Simulation summary

* CsCl-type lithium aluminide: r2SCAN+rVV10 formation energy -0.08 eV per atom; vs expt.: LiAl (Fd-3m): formation enthalpy -48.1 kJ/mol (298 K)
* CsNaPd$_{4}$As$_{4}$ (P4/mmm, tetragonal): DFT-r2SCAN formation energy -0.47 eV per atom